Simulation summary

## tetragonal Hf2Os4AlSb [P4/mmm]
HSE06 results
calculated band gap: 0.96 eV